First-principles data

GFN1-xTB (tight binding) gives a 2D form of ordered Mo0.5W0.5S2 (+6% biaxial strain in its plane) a calculated min. direct gap of 1.083 eV.
PBEsol gives ordered Ga0.5Al0.5Sb0.25P0.25As0.5 in Fmm2, orthorhombic a V/N of 23.5 Å3/atom.
PBE+D3(BJ) predicts that Al2B2N3Sb in P3m1, trigonal has a crystal density of 3.520 g/cm^3, an average distance from each atom to its closest neighbor of 1.859 Å, a cell parameter a of 2.902 Å, a unit-cell edge length c of 30.95 Å and an average nearest-neighbor distance at the 3-coordinate Sb site of 2.682 Å.
PBEsol predicts that wurtzite mercury telluride (started as wurtzite) has an elastic stiffness c44 of 11.34 GPa, a Poisson's ratio ν_H in the Hill approximation of 0.352, a longitudinal wave velocity of the polycrystalline aggregate of 2.753 km s⁻¹, an isotropic aggregate V_S of 1.315 km s⁻¹ and a Debye characteristic temperature from elastic data of 135.1 K. In experiments on HgTe (F-43m), the Poisson's ratio is 0.35 (290 K, Hill average from single-crystal stiffnesses) and the longitudinal speed of sound is 2.76 km/s (298 K). In experiments on HgTe (zinc blende, F-43m), the Debye temperature is 142 K (from elastic constants).
r2SCAN predicts that K6Si2O7 in P2_1/c, monoclinic (+2.4% uniaxial strain along [010]) has a strain energy per atom of 1.815 meV per atom and a uniaxial tensile stress (negative in compression) of 1.404 GPa.
LDA gives dicobalt phosphide (Co2P) in Fm-3m, cubic (+0.75% biaxial strain in the (001) plane) a lowest ω_opt(Γ) (< 0 if imaginary) of 301.1 cm⁻¹.
PBE gives zinc-blende GaP in F-43m a formation energy of -0.43 eV atom⁻¹. Measurements on it find a formation enthalpy of -102.5 kJ/mol, or -0.5312 eV/atom (cubic, 298 K).
MACE-MPA-0 (machine-learned potential) predicts that ordered Zr0.2Hf0.8N in I4/m, tetragonal (remark: without LO-TO splitting) has a highest Γ-point phonon frequency of 486 cm⁻¹.